Calculated properties

The (311) surface plane of L21 Ni₂HfGa (ISPIN = 1) was studied in r2SCAN+rVV10, where its surface formation energy equals 2.46 J m-2.